{"compound": "W2IrCo5", "space_group": "Amm2", "method": "DFT (PBE)", "density of states N(E) averaged over approximately EF ± 0.2 eV [states/eV per atom]": 0.723, "spin polarization near the Fermi level [%]": -2.45, "largest atomic spin magnetic moment [μB]": 0.556}
{"compound": "PtTe", "space_group": "R-3m, No. 166", "method": "DFT-LDA", "density of states N(E) averaged over approximately EF ± 0.2 eV [states/eV per atom]": 0.494, "average electron speed at the Fermi level [10⁵ m/s]": 7.638}
{"compound": "HgY", "space_group": "Pm-3m, No. 221", "method": "r2SCAN meta-GGA", "density of states N(E) averaged over approximately EF ± 0.2 eV [states/eV per atom]": 0.737, "average electron speed at the Fermi level [10⁵ m/s]": 4.977, "Hill shear modulus [GPa]": 31.56, "VRH-averaged elastic modulus E [GPa]": 82.85, "second-order elastic constant C11 [GPa]": 101.8, "second-order elastic constant C12 [GPa]": 59.56}
{"compound": "copper (Cu)", "system": "biaxially strained by +1.5% in the (110) plane", "method": "DFT (PBE)", "density of states N(E) averaged over approximately EF ± 0.2 eV [states/eV per atom]": 0.307, "average electron speed at the Fermi level [10⁵ m/s]": 10.86, "strain energy per atom [meV per atom]": 3.706, "average in-plane normal stress (+ tensile, − compressive) [GPa]": 3.373}
{"compound": "AlB2-type NbB2", "space_group": "P6/mmm", "system": "+1% uniaxial strain along [1-100]", "method": "DFT (PBE)", "density of states N(E) averaged over approximately EF ± 0.2 eV [states/eV per atom]": 0.339, "average electron speed at the Fermi level [10⁵ m/s]": 8.129, "strain energy per atom [meV per atom]": 1.496, "longitudinal stress in uniaxial tension (+) or compression (−) [GPa]": 5.007}
{"compound": "Al2TaZr3C2", "space_group": "P3m1, No. 156", "system": "under uniaxial strain of -0.75% in the [0001] direction", "method": "LAK", "density of states N(E) averaged over approximately EF ± 0.2 eV [states/eV per atom]": 0.335}
{"compound": "WVTi", "space_group": "Imma, No. 74", "method": "DFT (PBEsol)", "density of states N(E) averaged over approximately EF ± 0.2 eV [states/eV per atom]": 1.358}
{"compound": "NbTiSi2", "space_group": "Cmmm, No. 65", "system": "biaxially strained by +1.2% in the (001) plane", "method": "WC", "density of states N(E) averaged over approximately EF ± 0.2 eV [states/eV per atom]": 0.519}
{"compound": "MoV3O6", "space_group": "R3, No. 146", "method": "SCAN", "density of states N(E) averaged over approximately EF ± 0.2 eV [states/eV per atom]": 0.615, "spin polarization near the Fermi level [%]": 39.74, "largest atomic spin magnetic moment [μB]": 1.787}
{"compound": "OsMg4N4", "space_group": "P-43m, No. 215", "method": "r2SCAN meta-GGA", "density of states N(E) averaged over approximately EF ± 0.2 eV [states/eV per atom]": 0.440, "spin polarization near the Fermi level [%]": -21.43}
{"compound": "delta2-molybdenum mononitride", "system": "biaxially strained by +1.5% in the (11-20) plane", "method": "DFT (PBEsol)", "density of states N(E) averaged over approximately EF ± 0.2 eV [states/eV per atom]": 0.491, "average electron speed at the Fermi level [10⁵ m/s]": 6.743, "strain energy per atom [meV per atom]": 10.44, "average in-plane normal stress (+ tensile, − compressive) [GPa]": 11.36}
{"compound": "Ge2Si", "space_group": "I4/mmm, No. 139", "method": "DFT-LDA", "remark": "doubtful", "density of states N(E) averaged over approximately EF ± 0.2 eV [states/eV per atom]": 0.443}
{"compound": "HfCr4C5", "space_group": "R-3m", "method": "r2SCAN meta-GGA", "remark": "doubtful", "density of states N(E) averaged over approximately EF ± 0.2 eV [states/eV per atom]": 0.306}
{"compound": "HfCs2PAs", "space_group": "Immm, No. 71", "method": "DFT (PBE)", "density of states N(E) averaged over approximately EF ± 0.2 eV [states/eV per atom]": 1.089}
{"compound": "SbTaP2I2", "space_group": "P-6m2, No. 187", "system": "at p = 1.5 GPa", "method": "DFT-LDA", "density of states N(E) averaged over approximately EF ± 0.2 eV [states/eV per atom]": 0.405}
{"compound": "fluorite-type lutetium dihydride", "system": "biaxially strained by -0.75% in the (110) plane", "method": "DFT-LDA", "density of states N(E) averaged over approximately EF ± 0.2 eV [states/eV per atom]": 0.192, "average electron speed at the Fermi level [10⁵ m/s]": 7.123, "strain energy per atom [meV per atom]": 0.800, "average in-plane normal stress (+ tensile, − compressive) [GPa]": -1.694}
{"compound": "PbCdMnFe", "space_group": "P4mm, No. 99", "system": "at p = 1.5 GPa", "method": "DFT (PBEsol)", "density of states N(E) averaged over approximately EF ± 0.2 eV [states/eV per atom]": 0.874, "average electron speed at the Fermi level [10⁵ m/s]": 2.676, "spin polarization near the Fermi level [%]": -60.95, "largest atomic spin magnetic moment [μB]": 3.472}
{"compound": "CsCl-type ruthenium monosilicide", "space_group": "Pm-3m, No. 221", "system": "at p = 12 GPa", "method": "PW91", "density of states N(E) averaged over approximately EF ± 0.2 eV [states/eV per atom]": 0.111}
{"compound": "Cu3Co5", "space_group": "P-6m2, No. 187", "system": "biaxially strained by -1.2% in the (0001) plane", "method": "DFT (PBE)", "density of states N(E) averaged over approximately EF ± 0.2 eV [states/eV per atom]": 0.810, "spin polarization near the Fermi level [%]": -60.11, "largest atomic spin magnetic moment [μB]": 1.713, "strain energy per atom [meV per atom]": 4.512, "average in-plane normal stress (+ tensile, − compressive) [GPa]": -4.973}
{"compound": "Pd2Pt2GeSi3", "space_group": "Pm, No. 6", "system": "biaxially strained by -3% in the (001) plane", "method": "SCAN", "density of states N(E) averaged over approximately EF ± 0.2 eV [states/eV per atom]": 0.266}
{"compound": "ruthenium diselenide (RuSe2)", "space_group": "P-3m1, No. 164", "method": "r2SCAN+rVV10", "density of states N(E) averaged over approximately EF ± 0.2 eV [states/eV per atom]": 1.223, "average electron speed at the Fermi level [10⁵ m/s]": 2.899, "total energy with respect to the pyrite-type structure [meV per atom]": 336.6}
{"compound": "Ru6MoW", "space_group": "P-6m2, No. 187", "method": "DFT (PBE)", "density of states N(E) averaged over approximately EF ± 0.2 eV [states/eV per atom]": 1.047}
{"compound": "NiAs-type PbPt", "system": "cell parameters taken from PtSn", "method": "SCAN", "density of states N(E) averaged over approximately EF ± 0.2 eV [states/eV per atom]": 0.420, "average electron speed at the Fermi level [10⁵ m/s]": 8.965}
{"compound": "SnTiSSe3", "system": "atomically thin sheet", "method": "DFT-LDA", "density of states N(E) averaged over approximately EF ± 0.2 eV [states/eV per atom]": 0.201}
{"compound": "Sn4CuAu3", "space_group": "C2/m, No. 12", "system": "biaxially strained by +2% in the (001) plane", "method": "DFT (PBEsol)", "density of states N(E) averaged over approximately EF ± 0.2 eV [states/eV per atom]": 0.337, "strain energy per atom [meV per atom]": 5.981, "average in-plane normal stress (+ tensile, − compressive) [GPa]": 2.238}
{"compound": "VMoSi", "space_group": "P-62m", "system": "at 3 GPa", "method": "DFT (PBE)", "density of states N(E) averaged over approximately EF ± 0.2 eV [states/eV per atom]": 0.501}
{"compound": "Cu3AsSe4", "space_group": "I-42m", "system": "-0.75% uniaxial strain along [001]", "method": "DFT (PBEsol)", "density of states N(E) averaged over approximately EF ± 0.2 eV [states/eV per atom]": 0.324, "strain energy per atom [meV per atom]": 0.147, "longitudinal stress in uniaxial tension (+) or compression (−) [GPa]": -0.300}
{"compound": "rhombohedral Bi", "space_group": "R-3m", "method": "r2SCAN meta-GGA", "remark": "doubtful: the k-mesh, or the interpolation on it, may be too coarse", "density of states N(E) averaged over approximately EF ± 0.2 eV [states/eV per atom]": 0.043}
{"compound": "CaF2-type cobalt disilicide", "system": "biaxially strained by -1.5% in the (110) plane", "method": "vdW-DF2", "density of states N(E) averaged over approximately EF ± 0.2 eV [states/eV per atom]": 0.386, "average electron speed at the Fermi level [10⁵ m/s]": 6.792, "strain energy per atom [meV per atom]": 5.062, "average in-plane normal stress (+ tensile, − compressive) [GPa]": -4.078}
{"compound": "Ni3S2", "space_group": "R32", "system": "+2.4% biaxial strain in the (11-20) plane", "method": "DFT (PBE)", "density of states N(E) averaged over approximately EF ± 0.2 eV [states/eV per atom]": 0.456, "strain energy per atom [meV per atom]": 8.747, "average in-plane normal stress (+ tensile, − compressive) [GPa]": 4.281}
{"compound": "Pt3Ir3Mn2B2", "space_group": "P4mm, No. 99", "method": "DFT (PBE)", "density of states N(E) averaged over approximately EF ± 0.2 eV [states/eV per atom]": 0.488, "spin polarization near the Fermi level [%]": 29.72, "largest atomic spin magnetic moment [μB]": 4.281}
{"compound": "YNi2B2C", "space_group": "I4/mmm", "method": "LAK", "density of states N(E) averaged over approximately EF ± 0.2 eV [states/eV per atom]": 0.458}